## (010)-oriented monoclinic CuGaSSe surface (space group #9), 3.8 Å slab
LDA results
electron affinity: 3.84 eV